When a neutral P vacancy (site 1 of 3) in In2PSb (space group Pm) (24-atom cell) is calculated with OFR2 (remark: doubtful), the net spin moment of the cell is 0.137 μB and the largest spin moment on one atom is 0.013 μB.
We ran SOGGA on the (10-10) surface of Y6PdBi2 (space group P-62m) (14.5 Å film) and found that its calculated band gap is 0.00 eV.
We ran DFT-HSE06 on an antimony-on-silicon substitution in Sc4SiTe3 (space group I4/mmm) (1/4 substitution) and found that its density of states within about 0.4 eV of the Fermi level is 0.372 states/eV per atom.
We ran HSE12s on a tungsten-on-scandium substitution in NiAs-type ScTe (x_W = 25%) and found that its density of states within about 0.4 eV of the Fermi level is 0.533 states/eV per atom.
When Ag substituting for Au in AuCu2In (space group I-4m2) (1 in 9) is calculated with HISS, the density of states within about 0.4 eV of the Fermi level is 0.225 states/eV per atom.
We ran DFT-HSE06 on Ti3B2 (space group P4/mbm) and found that its density of states within about 0.4 eV of the Fermi level is 0.737 states/eV per atom.
When CsTl2NbTe4(001) (space group I-42m) (18.0 Å thin film) is calculated with r2SCAN+D3(BJ), the electron affinity is 3.62 eV.
We ran DFT-HSE06 on an antimony-on-phosphorus substitution (next to 1 Al and 3 Ga) in GaAl2PAs2 (space group P3m1) (1/8 substitution) and found that its calculated widest gap near the Fermi level is 1.772 eV and its calculated gap between filled and empty levels is 1.772 eV.
We ran HSEsol on the (10-10) surface of SrPd2Ga (space group P63/mmc) (7.5 Å film) and found that its calculated band gap is 0.00 eV.
We ran DFT-PBEsol on Hg6ZnSe3Te4 (space group Cm) and found that its lattice constant a is 7.695 Å, its lattice constant b is 4.443 Å and its lattice constant c is 25.59 Å.
We ran LDA+U+SOC on a 2D sheet of Mn2NiO8 (space group P-3) (1 monolayer) and found that its ionization potential is 8.49 eV.
We ran mTASK on PbSb2O6-type CaSb2O6 (space group P-31m) and found that its hole mass (harmonic mean over directions) is 3.598 m_e.
We ran r2SCAN+rVV10 on Ta2W2SSe7 (space group Pm) and found that its lattice constant a is 5.829 Å, its lattice constant b is 3.364 Å and its lattice constant c is 12.90 Å.
When In4Bi (space group C2/m) is calculated with DFT-r2SCAN, the density of states within about 0.2 eV of the Fermi level is 0.439 states/eV per atom.
When a neutral H interstitial in Ag3Zn4Al4 (space group P-1) (33-atom cell, from the pure elements) is calculated with optB88-vdW (remark: doubtful: it includes the strain energy of another functional's geometry), the formation energy is 0.67 eV.
When a tungsten-on-molybdenum substitution in MoCuAl4 (space group P4/mmm) (1/4 substitution) is calculated with optB88-vdW, the density of states within about 0.4 eV of the Fermi level is 0.502 states/eV per atom.
When Y2RuFe3 (space group P63/mmc) is calculated with DFT-r2SCAN, the calculated band gap is 0.00 eV.
We ran DFT-r2SCAN on Pb4CdS5(100) (space group Immm) (8.2 Å thin film) and found that its ionization potential is 4.89 eV.
We ran optPBE-vdW on a neutral strontium-site vacancy in SrMg2Ag9 (space group R-3m) (pure-element reservoirs, 48-atom supercell) (remark: doubtful: it includes the strain energy of another functional's geometry) and found that its formation energy is 2.40 eV.
When MgZn2S2Te(100) (space group Imm2) (10.0 Å thin film) is calculated with r2SCAN+D4, the surface energy is 0.45 J/m2.
When Ba2CN2I2 (space group C2/m) is calculated with DFT-PBEsol (remark: doubtful), the electron effective mass is 0.87 m_e.
We ran DFT-PBEsol on a lithium-on-silver substitution in AgInGa2 (space group P4/mmm) (1/8 substitution) (remark: doubtful) and found that its substitution energy is -0.52 eV.
When PbFCl-type CeOCl(100) (space group P4/nmm) (4.0 Å thin film) is calculated with HSE03, the magnetic moment is 0.33 μB/atom.
We ran mBEEF on Sc2Ga3AlN6(100) (space group C2/m) (4.5 Å thin film) and found that its ionization potential is 3.34 eV.